Compound; Space group; Functional; Vibrational contribution to the free energy at 50 K [meV per atom]; Vibrational contribution to the free energy at 100 K [meV per atom]; Vibrational contribution to the free energy at 200 K [meV per atom]; Vibrational contribution to the free energy at 298 K [meV per atom]; Vibrational contribution to the free energy at 600 K [meV per atom]; Vibrational contribution to the free energy at 1000 K [meV per atom]
triclinic Sc(NH3)Br3; P-1, No. 2; r2SCAN+rVV10; 141; 137; 120; 96; -11; -199
monoclinic Sb2S3; C2/m, No. 12; r2SCAN+rVV10; 31; 26; 4; -28; -168; -414
monoclinic Sr3BiAlO6; P2_1/c, No. 14; r2SCAN; 55; 53; 41; 20; -80; -271
Ba3CaMo2O9; C2; r2SCAN+U; 55; 52; 39; 18; -87; -282
trigonal LaRhIrO6; P-31c, No. 163; r2SCAN; 65; 63; 52; 35; -56; -231
monoclinic ZrCl4; P2/c, No. 13; r2SCAN+rVV10; 32; 27; 5; -27; -168; -414
trigonal ordered W0.5Mo0.5SeS; P-3m1, No. 164; r2SCAN+rVV10; 45; 43; 30; 8; -99; -300
Sr2PtSnO6; P21/c; r2SCAN; 58; 56; 45; 26; -71; -256
cubic Cr3B7O13Cl; F-43c, No. 219; r2SCAN+U; 114; 113; 109; 99; 43; -79
Zr2Ge; P-62m; r2SCAN; 31; 28; 11; -18; -148; -379
Ba2CaB6O12; R-3; r2SCAN; 106; 105; 96; 81; 7; -140
double perovskite Sr2CaTeO6; -; r2SCAN; 61; 59; 48; 29; -65; -247
Na3RuH7; P42/mnm; r2SCAN; 137; 135; 127; 113; 45; -89
trigonal BaNiIrO6; P312, No. 149; r2SCAN+U; 69; 67; 57; 40; -48; -219
monoclinic La4N2Te3; C2/m, No. 12; r2SCAN+rVV10; 31; 25; 1; -33; -180; -433
orthorhombic Na2Li3FeO4; Pnnm, No. 58; r2SCAN+U; 66; 65; 56; 41; -43; -210
monoclinic Ba2SiO4; P2_1/m, No. 11; r2SCAN; 65; 62; 48; 26; -78; -270
tetragonal LaGa2Al2; I4/mmm, No. 139; r2SCAN; 31; 27; 8; -22; -156; -393
cubic ordered In0.875Al0.125P; F-43m, No. 216; r2SCAN+rVV10; 40; 36; 19; -7; -130; -352
monoclinic Ba6Ca2RuIr3O18; Cm, No. 8; r2SCAN; 53; 50; 36; 13; -95; -295
tetragonal BaPb2BrF5; P4/nmm, No. 129; r2SCAN; 30; 24; 2; -31; -175; -426
GeO; Pmn21; r2SCAN+rVV10; 54; 51; 38; 17; -87; -281
orthorhombic Ho(SeO3)Cl; Pnma, No. 62; r2SCAN; 56; 53; 38; 15; -95; -296
hexagonal Hg4OF6; P6_3mc, No. 186; r2SCAN; 34; 29; 7; -24; -163; -406